DFT results

| formula | space group | case | theory | remark | result |
|---|---|---|---|---|---|
| Zn ad-cluster of 4 atoms on Cu(111) | - | most stable three-dimensional or standing geometry | r2SCAN+rVV10 | - | minimum Zn-Zn interatomic distance in the cluster 2.43 Å; nearest-neighbor distance to a surface Cu atom 2.38 Å; net Bader charge of the cluster 0.46 e; total Hirshfeld spin moment of the cluster 0.0 Bohr magnetons; E_adh (vs. isolated cluster at its as-adsorbed geometry, positive if bound) 5.28 eV |
| bilayer of BiTeBr (Te-Bi-Br from the bottom) sliding from AbC AcB to AbC BaC stacking | - | stacking notation starts at the bottom, capitals mark anions | r2SCAN+rVV10 | not checked against measurements | magnitude of the vacuum-level difference across a freestanding BiTeBr layer on this lattice 0.798 V; change in the electrostatic potential rise from the vacuum below to the vacuum above 0.6 mV; magnitude of ΔP_2D/2 on switching (out-of-plane dipole per unit area) 0.002 pC/m; areal interlayer binding energy of the AbC BaC stacked bilayer 13.21 meV/Å²; sliding energy barrier from AbC BaC stacking 21.50 meV per unit cell; energy barrier per unit area for interlayer sliding away from AbC BaC stacking 1.358 meV/Å² |
| clean β-Ga2O3(010) | - | ordered monolayer of the phosphonic acid C12H27O3P (R-PO(OH)2 → RPO3H* + H*, R = dodecyl, H* on a surface anion), areal density 1.46 nm⁻², 1-molecule supercell | r2SCAN+rVV10 on rev-vdW-DF2 geometries | this kind of calculation missed its lab check; such changes were mostly too negative; protons moved, so the layer isn't quite the equation's product | Φ_coated − Φ_uncoated (step in E_vac at zero band bending) 0.25 eV |
| H_O in a-InSiO (In:Si = 5:1) | - | site-averaged | HISS + transition-state theory with r2SCAN prefactors | a learned potential made the glass; not checked against measurements; in r2SCAN it would probably ionise first at some sites | log10(rate/s⁻¹) at T = 100 °C, hydroxyl formation from H bound to metal, lowest-barrier hop, defect charge +1 -4.8; log10(rate/s⁻¹) at T = 250 °C, hydroxyl formation from H bound to metal, lowest-barrier hop, defect charge +1 0.3; log10(rate/s⁻¹) at T = 400 °C, hydroxyl formation from H bound to metal, lowest-barrier hop, defect charge +1 3.2 |
| 2H-MoTe2 (space group P63/mmc) with Br replacing 2.08% of the Te atoms (5.4×10²⁰ cm⁻³) | - | bulk layered material, dopants in the neutral charge state, periodically repeated, pristine-host r2SCAN+rVV10 cell, Cs (m) point symmetry at the dopant site, without SOC | LAK on r2SCAN+rVV10 geometries | not checked against measurements; another form is close in energy, and other methods may prefer it | doping-induced shift of the lowest level of the split conduction band edge (minority spin) -0.021 eV; spectral weight of the lowest level of the split conduction band edge (minority spin) 61 %; shift due to doping of the second-lowest minority-spin level arising from the splitting of the conduction band minimum (CBM) 0.031 eV; minority-spin spectral weight of the second-lowest CBM sublevel 33 % |
| zinc-blende silicon carbide | - | Pb on the Si site (PbSi), charge state q = 0 | r2SCAN + T-matrix | not checked against measurements | lowest resonant phonon-scattering frequency, sharp or broad, from the scattering phase shifts 3.4 THz |
| α-aluminum oxide | R-3c | Cl on the O site neighboring Y on the Al site (ClO–YAl), charge-state-specific ground-state geometry | r2SCAN meta-GGA | the supercell may bias an open shell's anisotropy; not checked against measurements | lowest of the three principal elastic dipole components, charge +2, Fermi level pinned to the VBM (positive = lattice dilation) 31.3 eV; middle principal elastic dipole moment at charge +2, Fermi level at VBM (sign convention: positive expands the crystal) 37.8 eV; largest elastic dipole eigenvalue at charge +2, Fermi energy at the valence-band maximum (positive if the lattice expands) 49.7 eV |
| monoclinic hafnia | - | Ba on the Hf site neighboring N on the O site (BaHf–NO), charge +2, spin 1/2, on the O site with 3 Hf at a mean 2.08 Å, about C1 symmetry, nucleus: Hf with 6 O at 2.00 to 2.22 Å, 3.26 Å from the atom with the most spin | DD-PBE0 on HSE06 geometries | - | Voronoi spin population of the atom 0.006 electrons |
| Ru(0001) + 1/4 ML O (hcp hollows, 2×2) | - | band of the rock of CH3 bonded to C (mixed with the twist of CH2 bonded to C and two Ru; the 4th highest in wavenumber of 4 such; one mode per cell) at the reacting site after the step ZnEt2 → ZnEt* + Et*, 1.0 nm² per periodic cell | r2SCAN+rVV10 | not checked against measurements; the product may have lower forms | integrated IR absorption intensity per cell, polarised along the surface normal 0.0 km/mol |
| aqueous conversion of [Zr(C2H3O2)2(H2O)4]²⁺ (dodecahedral, singlet, ligand bound by 4 carboxyl O) to [Zr(C2H3O2)2(H2O)5]²⁺ (tricapped trigonal prismatic, singlet, ligand bound by 4 carboxyl O) | - | balanced by liquid water; ligand, in any protonation state: acetate | r2SCAN-D4/SMD//B3LYP-D4 with no outer waters | not checked against measurements | standard Gibbs energy difference (products − reactants) at 25 °C 12.7 kJ mol⁻¹ |
| β-Si3N4(0001) with 6.0 NH2 and 6.0 NH per nm² | - | reaction N-H* + SnMe4 → N-SnMe3* + CH4 (first ligand exchange), 1.50 nm² cell | r2SCAN+rVV10 | not checked against measurements | adsorption energy E_ads of the reactant (negative = exothermic) -0.51 eV; energy of the separated products relative to the separated reactants -0.66 eV; energy of the adsorbed products relative to the separated reactants, prior to desorption -0.84 eV; ΔE for desorption of the volatile product 0.18 eV |
| c-indium(III) oxide | - | Ga on the In site neighboring Mo on the In site (GaIn–MoIn), charge +1, spin 1, on the In site with 6 O at a mean 2.18 Å and the In site with 6 O at a mean 2.19 Å, about C1 symmetry | PBEsol on HSE06 geometries | not a gapped ground state in this method | total spin population on the Ga atoms 0.02 electrons; total spin population on the In atoms 0.18 electrons; total spin population on the Mo atoms 1.31 electrons; total spin population on the O atoms 0.50 electrons |